(100) surface of δ-ZnCl2, top Zn atom (originally bonded to 4 Cl) carrying 2 tfac (the surface has 2 Cl fewer; tfac = trifluoroacetylacetonate), 1.82 nm² cell
functional: r2SCAN+rVV10
remark: a state may be metastable
q_Bader(Zn): 1.36 e
total Bader charge on the ligands: -1.41 e
Δz(Zn), outward positive: 0.58 Å
minimum bond length of the Zn atom to the surface: 2.33 Å
CN of Zn to the surface (remaining bonds, excluding ligands): 2

rhombohedral Bi2Se3 [R-3m, rhombohedral], zinc interstitial defect (Zn_i)
functional: r2SCAN+rVV10
net atomic charge of Zn from Bader analysis, defect charge state +2: 0.82 e